Simulation summary

One HF molecule in glassy GeS2 (at one supercell's bottleneck, with a closest H–S contact of 2.01 Å and its centre 2.38 Å from the nearest atom of the empty host) was studied in rev-vdW-DF2 on r²SCAN+rVV10 geometries (remark: not checked against measurements; a learned potential made the glass), where its barrier to permeation (highest point of the easiest path through the glass, relative to the free gas) equals -0.01 eV and its barrier to diffusion (highest point of the easiest path through the glass, relative to the lowest site) equals 0.43 eV.